First-principles data

MnRu₅Al₆ in #71 by DFT-r2SCAN → G-modulus 118 GPa, Young's modulus 294 GPa, Poisson's ratio ν 0.25, ρ 7.46 g/cm^3, bulk modulus 195 GPa, A^U 0.13
YbCdSn in #189 by DFT-r2SCAN → G-modulus 30.9 GPa, Young's modulus 77.5 GPa, Poisson's ratio ν 0.26, ρ 8.70 g/cm^3, bulk modulus 52.8 GPa, A^U 0.12